Simulation summary

- Li$_{2}$MgIrO$_{4}$ (P2/m), neutral Mg vacancy, 32-atom supercell, referenced to the pure elements: MACE-MPA-0 (machine-learned potential) defect formation energy 5.15 eV
- MgGa (P-6m2), Si dopant on a Ga site, 1 out of 18: r2SCAN+rVV10 (remark: doubtful) density of states within about 0.4 eV of the Fermi level 0.318 states/eV per atom
- Sc$_{3}$Ir$_{2}$Cu (Cmmm), neutral Ir vacancy, cell size N$_{atoms}$ = 24: DFT-LDA density of states within about 0.4 eV of the Fermi level 0.603 states/eV per atom
- silver gallium sulfide (Pmn2$_{1}$): SevenNet-0 (machine-learned potential) energy of formation -0.43 eV per atom [measured: AgGaS2 (I-42d): formation enthalpy = -302.8 kJ/mol, or -0.7846 eV/atom (298 K, EMF)]
- Sr$_{2}$PbC$_{3}$O$_{9}$ (C2): DFT (PBEsol) hole mass (harmonic mean over directions) 5.048 m_e
- Au$_{12}$InSi (R-3): DFT (PBEsol) volume 17.3 Å³ per atom
- RhPt$_{2}$Pd$_{8}$(001) (C2/m), 5.9 Å thick layer: PET-OMat-S (machine-learned potential) surface energy 1.78 J/m²
- Mg$_{2}$CdS$_{2}$Se (Cmc2$_{1}$): DFT (PBEsol) volume 24.3 Å³ per atom
- TiSnS$_{4}$ (P222$_{1}$), Sb dopant on a Sn site, 1 out of 4: r2SCAN meta-GGA lattice constant a 5.565 Å, lattice constant b 10.15 Å, lattice constant c 5.693 Å, mean distance from the doped site to its 4 nearest neighbours 2.484 Å, change in volume per atom -0.608 %
- scandium vanadate (C2/c), In dopant on a vanadium site, 1 out of 4: HSE06 hybrid DFT (remark: doubtful: two programs disagree under PBEsol) substitution energy 7.54 eV
- TiFe2Rh (F-43m), (110) surface, 6.2 Å film: SCAN+rVV10 (remark: doubtful) net moment 1.19 μB per atom
- Hf$_{2}$PtSe$_{4}$Te$_{2}$ (Cm), 2D sheet, 2-layer slab: r2SCAN+D3(BJ) (remark: doubtful) electron affinity 4.66 eV
- IrCoAl2 (P4/mmm), (110) surface, 4.1 Å film: DFT (PBEsol) density of states within about 0.2 eV of the Fermi level 1.180 states/eV per atom, spin polarisation near the Fermi level -51.07 %, largest spin moment on one atom 0.767 μB
- Sc2CS (P63/mmc), (11-20) surface, 6.8 Å film: rev-vdW-DF2 computed band gap 0.92 eV
- ditantalum silicide (I4/mcm), Rh dopant on a Si site, 1 out of 8: MVS density of states within about 0.4 eV of the Fermi level 0.506 states/eV per atom
- Ba$_{2}$CN$_{2}$Br$_{2}$ (C2/m): HSE06 hybrid DFT energy of formation -1.58 eV per atom
- palladium monotelluride (R-3m): r2SCAN meta-GGA density of states within about 0.4 eV of the Fermi level 0.489 states/eV per atom
- InAl$_{4}$As$_{3}$Sb$_{2}$(010) (Cm), 6.3 Å thick layer: HSE06 hybrid DFT computed smallest direct gap 1.031 eV
- Ti$_{3}$RuPd$_{4}$ (P4/mmm), Au dopant on a Pd site (next to 8 Pd, 1 Ru and 5 Ti), 1 out of 16: HSE06 hybrid DFT substitution energy 0.47 eV
- Mg$_{5}$Sc$_{6}$Al (Cmmm), neutral Sc vacancy (next to 2 Al, 6 Mg and 6 Sc), 36-atom supercell, referenced to the pure elements: DFT-LDA (remark: doubtful: it includes the strain energy of another functional's geometry) defect formation energy 1.72 eV
- HfSn$_{3}$SSe$_{7}$ (P3m1): HSE06+D3(BJ) computed widest gap near the Fermi level 1.190 eV, computed gap between filled and empty levels 1.190 eV
- Lu5Si3 (P63/mcm), As substituting for Si, 16.7% As: DFT (PBEsol) density of states within about 0.4 eV of the Fermi level 0.553 states/eV per atom
- HfSbS$_{4}$, F dopant on a S site (next to 2 Hf and 1 Sb) in a sheet, 1 out of 24: r2SCAN+SOC (remark: doubtful: it includes the strain energy of another functional's geometry) substitution energy -3.18 eV
- Pt2Sn3 (P63/mmc), Ge substituting for Pt, 25% Ge: r2SCAN+SOC density of states within about 0.4 eV of the Fermi level 0.384 states/eV per atom